Calculated properties

At the r2SCAN+rVV10 level, orthorhombic C12H12GdNaO12 (No. 20) shows an electron mass within layers of 2.3 m_e, an electron density of states mass of 3.0 m_e, an effective density of conduction states at 300 K of 1.3e+20 per cm³, a distance to the next conduction band of its spin of 0.52 eV, a distance to the conduction bottom of the other spin of 0.00 eV and a hole mass of 3.1 m_e.

According to r2SCAN+rVV10, triclinic C15H14FNO2 (No. 2) has a mean Bader basin volume (C) of 10.0 Å³, a mean Bader basin volume (H) of 5.8 Å³, a mean Bader basin volume (O) of 17.7 Å³, a mean Bader basin volume (N) of 13.0 Å³ and a mean Bader basin volume (F) of 15.4 Å³.

According to r2SCAN+U, monoclinic sodium terbium molybdenum oxide Na3TbMo2O6 (No. 12) has an electron mass (at 30° from the normal to the bc plane) of 0.44 m_e, an electron mass (along b) of 0.45 m_e and an electron mass (at 30° from c) of 0.46 m_e.

At the r2SCAN level, tetragonal Cr5B2As (No. 140) shows a states at the Fermi level of 0.58 per eV per atom.

According to HSE06, Cs3Pb2I2Br5 (I4/mmm) has a theoretical band gap of 2.5 eV.

Experimentally, NH4BF4 (Pnma) has a bulk modulus of 15.7 GPa. According to r2SCAN+rVV10, NH4BF4 (Pnma) has a bulk modulus of 25 GPa.

At the r2SCAN + SOC level, rhombohedral strontium gold phosphide Sr2AuP (No. 160) shows a r2SCAN gap with the coupling of 0.47 eV.

According to r2SCAN, SrNb5Se8 (C2/m) has a mean Bader charge (Sr) of 1.50 e, a mean Bader charge (Nb) of 1.31 e and a mean Bader charge (Se) of -1.01 e.

At the r2SCAN+rVV10 level, Na3Np2PuSe6 (C2/m) shows an electrons per atom (filled shells, Np 6d) of 2.0, an electrons per atom (filled shells, Np 5f) of 4.2, a band centre from the valence band top (filled shells, Np 5f) of -0.69 eV, an electrons per atom (filled shells, Pu 6d) of 2.0, an electrons per atom (filled shells, Pu 5f) of 5.4 and a band centre from the valence band top (filled shells, Pu 5f) of -0.77 eV.

According to r2SCAN+rVV10 shifted to the HSE06 gap, tetragonal copper magnesium tin telluride Cu2MgSnTe4 (No. 121) has a theoretical onset above band gap of 0.03 eV, an onset of direct absorption at 10 per μm of 1.58 eV, a direct absorption at 589 nm of 25 per μm and an efficiency of an ideal solar cell 0.5 μm thick by direct absorption of 29.4 %.

According to r2SCAN, rhombohedral Mg-Zn-Ga compound MgZn2Ga3 (No. 166) has an energy of formation of 0.0 eV/atom.

According to r2SCAN+U+rVV10, triclinic BiFe2Si2O9 (No. 1) has an energy above hull of 82 meV/atom, a density of 4.97 g/cm³ and a formation energy with spin-orbit coupling of -2.097 eV/atom.

At the r2SCAN level, monoclinic Pd-Au-Zn compound PdAuZn4 (No. 12) shows a bulk modulus of 128 GPa.

At the r2SCAN + SOC level, triclinic C16H11N3 (No. 2) shows a r2SCAN gap with the coupling of 1.95 eV.

At the r2SCAN level, CrCoGe (P63/mmc) shows a colour CIELAB (L*) of 74, a colour CIELAB (a*) of -1, a colour CIELAB (b*) of 2 and a colour CIELAB (C*) of 2.

At the r2SCAN+rVV10 level, trigonal thallium gold sulfide Tl4Au6S5 (No. 157) shows an energy of formation of -0.2 eV/atom.